tetragonal V2NbMo intermetallic (P4/mmm, no. 123), using the V2NbFe cell parameters | DFT (LDA) | D(E) averaged from about 0.2 eV below to about 0.2 eV above E_F 1.214 states/eV per atom | mean Fermi speed 4.285 10⁵ m/s
trigonal AgCu4Al3 intermetallic (P3m1, no. 156) | DFT-PBEsol | D(E) averaged from about 0.2 eV below to about 0.2 eV above E_F 0.308 states/eV per atom | shear modulus (VRH average) 33.89 GPa | VRH Young's modulus 93.00 GPa | C11 175.8 GPa | C12 99.34 GPa | C13 88.68 GPa
orthorhombic YTi3 intermetallic (Cmcm, no. 63), using the ScTi3 cell parameters | HSE12s | D(E) averaged from about 0.2 eV below to about 0.2 eV above E_F 0.679 states/eV per atom
Ta4Au (I4/m), +2% biaxial strain in the (110) plane | DFT-PBEsol | D(E) averaged from about 0.2 eV below to about 0.2 eV above E_F 0.879 states/eV per atom | energy relative to the unstrained structure 11.42 meV per atom | mean in-plane stress σ_∥ (positive = tensile) 5.104 GPa
AgCuZn2 (P63/mmc), on the lattice of MgCuZn2 | DFT-r2SCAN | D(E) averaged from about 0.2 eV below to about 0.2 eV above E_F 0.350 states/eV per atom
trigonal Ba2Rh intermetallic (P-3m1, no. 164) | SOGGA | D(E) averaged from about 0.2 eV below to about 0.2 eV above E_F 0.661 states/eV per atom | mean Fermi speed 4.575 10⁵ m/s
hexagonal molybdenum monophosphide (P-6m2, no. 187), under biaxial strain of +1% in the (0001) plane | WC | D(E) averaged from about 0.2 eV below to about 0.2 eV above E_F 0.417 states/eV per atom | mean Fermi speed 5.889 10⁵ m/s | energy relative to the unstrained structure 3.486 meV per atom | mean in-plane stress σ_∥ (positive = tensile) 3.645 GPa
cubic AuSb (gold antimonide) (Fm-3m, no. 225) | DFT-PBEsol | D(E) averaged from about 0.2 eV below to about 0.2 eV above E_F 0.478 states/eV per atom | mean Fermi speed 12.85 10⁵ m/s | direction-averaged ω_p 9.870 eV | directionally averaged resistivity–mean free path product 6.897 10⁻¹⁶ Ω m²